Calculated properties

[HISS] substitutional F on the O site in amorphous Ga-Zn-O (Ga:Zn = 1:5) (remark: a learned potential made the glass; not checked against measurements; a lower hop is often missed; one hop doesn't show how mobile it is): standard deviation over sites of the lowest single-hop barrier for F migration, charge +1 = 0.46 eV
[r²SCAN] interstitial Cl in non-crystalline In-Zn oxide of metal ratio In:Zn = 5:1 (remark: a learned potential made the glass; not checked against measurements; a lower hop is often missed; one hop doesn't show how mobile it is): standard deviation over sites of the lowest single-hop barrier for Cl migration, charge -1 = 0.70 eV
[HSE06 (relaxed in HSE06)] V_O containing one H in amorphous In_1Ga_1Mg_1O_x (remark: a learned potential made the glass; not checked against measurements): SD over sites of the lowest one-hop barrier from H on a metal to a hydroxyl, charge state +1 = 0.29 eV, SD over sites of the lowest one-hop barrier, H moving among the metal atoms, q = +1 = 0.64 eV
[r²SCAN] interstitial Cl in non-crystalline In-Zn oxide of metal ratio In:Zn = 2:1 (remark: a learned potential made the glass; not checked against measurements; a lower hop is often missed; one hop doesn't show how mobile it is): standard deviation over sites of the lowest single-hop barrier for Cl migration, charge -1 = 0.84 eV
[HSE] interstitially incorporated H in amorphous In–Ga–Sn–Zn–O (atomic ratio In:Ga:Sn:Zn = 2:1:1:2) (remark: a learned potential made the glass; not checked against measurements; only 9 of 18 sites gave a value; in r2SCAN it would probably ionise first at some sites; a larger cell would probably lower r2SCAN's barrier at most sites): SD over sites of the lowest one-hop barrier from H on a metal to a hydroxyl, charge state -1 = 0.37 eV
[HSE] one Cl atom replacing one O atom in a-InGaZnO4 at a reduced density of 5.24 g/cm³ (remark: a learned potential made the glass; not checked against measurements; only 4 of 8 sites gave a value; a lower hop is often missed; one hop doesn't show how mobile it is; the sites that gave a value needn't be typical): standard deviation over sites of the lowest single-hop barrier for Cl migration, charge +1 = 0.92 eV
[DD-PBE0] interstitial O in amorphous In-Ga-Zn oxide (In:Ga:Zn = 4:2:3) (remark: a learned potential made the glass; not checked against measurements; it may sooner change its charge at some sites; a lower hop is often missed; the sites that gave a value needn't be typical): standard deviation over sites of the lowest single-hop barrier (charge -2, the spare oxide ion moves on) = 0.32 eV
[HSE06 (relaxed in HSE06)] interstitial O in amorphous In-Ga-Zn-O with an In:Ga:Zn atomic ratio of 1:1:2 (remark: a learned potential made the glass; not checked against measurements; it may sooner change its charge at some sites; a lower hop is often missed): standard deviation over sites of the lowest single-hop barrier (charge -2, the spare oxide ion moves on) = 0.39 eV
[HSE] one Cl atom replacing one O atom in amorphous In-Ga-Zn oxide (In:Ga:Zn atomic ratio 1:3:2) (remark: a learned potential made the glass; not checked against measurements; a lower hop is often missed; one hop doesn't show how mobile it is): standard deviation over sites of the lowest single-hop barrier for Cl migration, charge +1 = 0.70 eV
[DD-PBE0] interstitial O in non-crystalline Ga-Zn oxide of metal ratio Ga:Zn = 1:2 (remark: a learned potential made the glass; not checked against measurements; it may sooner change its charge at some sites; a lower hop is often missed): standard deviation over sites of the lowest single-hop barrier (charge -2, the spare oxide ion moves on) = 0.38 eV
[HISS] interstitial F in amorphous Ga-Zn oxide (Ga:Zn = 2:1) (remark: a learned potential made the glass; not checked against measurements; a lower hop is often missed; one hop doesn't show how mobile it is): standard deviation over sites of the lowest single-hop barrier for F migration, charge -1 = 0.42 eV
[HSE] an O vacancy holding one H in amorphous In-Sb oxide (In:Sb = 5:1) (remark: a learned potential made the glass; not checked against measurements; in r2SCAN it would probably ionise first at some sites): SD over sites of the lowest one-hop barrier from H on a metal to a hydroxyl, charge state +1 = 0.57 eV, SD over sites of the lowest one-hop barrier, H moving among the metal atoms, q = +1 = 0.64 eV
[DD-PBE0] interstitial O in amorphous In-Ga-Zn-O with an In:Ga:Zn atomic ratio of 1:4:1 (remark: a learned potential made the glass; not checked against measurements; it may sooner change its charge at some sites; a lower hop is often missed): standard deviation over sites of the lowest single-hop barrier (charge -2, the spare oxide ion moves on) = 0.34 eV
[HSE06 (relaxed in HSE06)] interstitial H in amorphous Ga-Zn oxide (Ga:Zn = 1:1) (remark: a learned potential made the glass; not checked against measurements; in r2SCAN it would probably ionise first at some sites; a larger cell would probably lower r2SCAN's barrier at some sites): SD over sites of the lowest one-hop barrier from H on a metal to a hydroxyl, charge state -1 = 0.34 eV
[HISS] O-vacancy defect in an a-In-Zn-O film composition of In:Zn = 1:1 (atomic) (remark: a learned potential made the glass; not checked against measurements; only 8 of 28 sites gave a value; in r2SCAN it would probably ionise first at most sites; a larger cell would probably lower r2SCAN's barrier at most sites): SD over sites of the lowest one-hop vacancy diffusion barrier, charge state 0 = 0.38 eV
[r²SCAN] interstitial Cl in amorphous In-Ga-Zn-O with an In:Ga:Zn atomic ratio of 5:1:6 (remark: a learned potential made the glass; not checked against measurements; a lower hop is often missed; one hop doesn't show how mobile it is): standard deviation over sites of the lowest single-hop barrier for Cl migration, charge -1 = 0.56 eV
[r²SCAN] F on O's site in amorphous In-Ga oxide (In:Ga = 3:1) (remark: a learned potential made the glass; not checked against measurements; a lower hop is often missed; one hop doesn't show how mobile it is): standard deviation over sites of the lowest single-hop barrier for F migration, charge +1 = 0.56 eV
[DD-PBE0] F on O's site in amorphous In-Zn oxide (In:Zn = 1:2) (remark: a learned potential made the glass; not checked against measurements; a lower hop is often missed; one hop doesn't show how mobile it is): standard deviation over sites of the lowest single-hop barrier for F migration, charge +1 = 0.70 eV
[HSE] V_O filled by two H in amorphous In-Ga-O, In:Ga = 1:5 (remark: a learned potential made the glass; not checked against measurements): between-site standard deviation of the minimum single-jump migration energy Em for going from two H on metal atoms to one on metal and one in an OH group at charge 0 = 0.33 eV
[HSE] O-vacancy defect in an a-In-Hf-O film composition of In:Hf = 5:1 (atomic) (remark: a learned potential made the glass; not checked against measurements): SD over sites of the lowest one-hop vacancy diffusion barrier, charge state +2 = 0.31 eV
[DD-PBE0] one F atom replacing one O atom in amorphous In-Ga-Zn oxide (In:Ga:Zn atomic ratio 3:1:1) (remark: a learned potential made the glass; not checked against measurements; a lower hop is often missed; one hop doesn't show how mobile it is): standard deviation over sites of the lowest single-hop barrier for F migration, charge +1 = 0.71 eV
[HISS] interstitial H in amorphous In-Mg oxide (In:Mg = 5:1) (remark: a learned potential made the glass; not checked against measurements): standard deviation over sites of the lowest single-hop barrier for proton transfer to another O, charge +1 = 0.17 eV
[HSE06 (relaxed in HSE06)] interstitial H in amorphous In-Al-Zn oxide (In:Al:Zn = 3:1:2) (remark: a learned potential made the glass; not checked against measurements; in r2SCAN it would probably ionise first at some sites): SD over sites of the lowest one-hop barrier, H moving among the metal atoms, q = -1 = 0.39 eV
[DD-PBE0] an O vacancy holding one H in amorphous Sn-Zn oxide (Sn:Zn = 1:2) (remark: a learned potential made the glass; not checked against measurements): SD over sites of the lowest one-hop barrier from H on a metal to a hydroxyl, charge state +1 = 0.22 eV, SD over sites of the lowest one-hop barrier, H moving among the metal atoms, q = +1 = 0.61 eV